Computed values

With G0W0@r2SCAN (with r2SCAN's spin-orbit coupling added), we obtain for BiZn2VO6 (P-1) a smallest vertical gap minus band gap by single-shot GW including spin-orbit effects of 0.03 eV.

Calculations on CaZnO2 (Pnma) with G0W0@r2SCAN (with r2SCAN's spin-orbit coupling added) yield a smallest vertical gap minus band gap by single-shot GW including spin-orbit effects of 0.07 eV.

With G0W0@r2SCAN (with r2SCAN's spin-orbit coupling added), we obtain for barium metaniobate (Pmma) a smallest vertical gap minus band gap by single-shot GW including spin-orbit effects of 0.62 eV.

Calculations on GaAgTeSe (I2_12_12_1) with G0W0@r2SCAN (with r2SCAN's spin-orbit coupling added) yield a smallest vertical gap minus band gap by single-shot GW including spin-orbit effects of 0.00 eV.

With G0W0@r2SCAN (with r2SCAN's spin-orbit coupling added), we obtain for InMg2SbN4 (Pmn2_1) a smallest vertical gap minus band gap by single-shot GW including spin-orbit effects of 0.00 eV.

With G0W0@r2SCAN (with r2SCAN's spin-orbit coupling added), we obtain for brownmillerite In2Sr2O5 a smallest vertical gap minus band gap by single-shot GW including spin-orbit effects of 0.00 eV.

With G0W0@r2SCAN (with r2SCAN's spin-orbit coupling added), we obtain for In2TeS2 (I4_1md) a smallest vertical gap minus band gap by single-shot GW including spin-orbit effects of 0.00 eV.

Calculations on Ba2Sc2O5 (Pbam) with G0W0@r2SCAN (with r2SCAN's spin-orbit coupling added) yield a smallest vertical gap minus band gap by single-shot GW including spin-orbit effects of 0.13 eV.

With G0W0@r2SCAN (with r2SCAN's spin-orbit coupling added), we obtain for BiLuO4 (P2/c) a smallest vertical gap minus band gap by single-shot GW including spin-orbit effects of 0.05 eV.

With G0W0@r2SCAN (with r2SCAN's spin-orbit coupling added), we obtain for ZnMg2O3 (P-3m1) a smallest vertical gap minus band gap by single-shot GW including spin-orbit effects of 0.12 eV.

Calculations on K3GeTe3 (C2/c) with G0W0@r2SCAN (with r2SCAN's spin-orbit coupling added) yield a smallest vertical gap minus band gap by single-shot GW including spin-orbit effects of 0.01 eV.

With G0W0@r2SCAN (with r2SCAN's spin-orbit coupling added), we obtain for K2GeTe4 (P2_1/c) a smallest vertical gap minus band gap by single-shot GW including spin-orbit effects of 0.09 eV.

Calculations on TiSnO4 (P-421m) with G0W0@r2SCAN (with r2SCAN's spin-orbit coupling added) yield a smallest vertical gap minus band gap by single-shot GW including spin-orbit effects of 0.00 eV.

Calculations on Al2Ag2Te3S (C2) with G0W0@r2SCAN (with r2SCAN's spin-orbit coupling added) yield a smallest vertical gap minus band gap by single-shot GW including spin-orbit effects of 0.00 eV.

Calculations on BaS3 (P-421m) with G0W0@r2SCAN (with r2SCAN's spin-orbit coupling added) yield a smallest vertical gap minus band gap by single-shot GW including spin-orbit effects of 0.00 eV.

Calculations on BeGeAs2 (I-42d) with G0W0@r2SCAN (with r2SCAN's spin-orbit coupling added) yield a smallest vertical gap minus band gap by single-shot GW including spin-orbit effects of 0.37 eV.

With G0W0@r2SCAN (with r2SCAN's spin-orbit coupling added), we obtain for SnTi2O6 (P4_2/mnm) a smallest vertical gap minus band gap by single-shot GW including spin-orbit effects of 0.00 eV.

Calculations on CdAg2GeSe2S2 (C2) with G0W0@r2SCAN (with r2SCAN's spin-orbit coupling added) yield a smallest vertical gap minus band gap by single-shot GW including spin-orbit effects of 0.00 eV.

With G0W0@r2SCAN (with r2SCAN's spin-orbit coupling added), we obtain for wolframite indium tantalate a smallest vertical gap minus band gap by single-shot GW including spin-orbit effects of 0.21 eV.